compound, symmetry, system, method, result
As4Co2Fe39Si12W, "Cmm2, No. 35", -, DFT (r2SCAN), incompressibility 153 GPa
Ti2V2Au6N3 (titanium vanadium gold nitride), "R-3m, No. 166", -, DFT (r2SCAN), E_form -0.85 eV atom⁻¹
NiIr, Pnma, (104) surface, DFT (r2SCAN), workfunction 5.18 eV
C2LaN3Zr4, "R-3m, No. 166", -, DFT (PBEsol), E_form -1.44 eV atom⁻¹